- Al6P2NAs3 (No. 157): MACE-MPA-0 (machine-learned potential) polycrystalline shear modulus in the Voigt-Reuss-Hill approximation 33.66 GPa, Young's modulus (Voigt–Reuss–Hill average) 89.37 GPa, elastic stiffness constant C11 125.7 GPa, elastic stiffness constant C12 68.16 GPa, elastic stiffness constant C13 56.78 GPa, elastic stiffness constant C33 165.4 GPa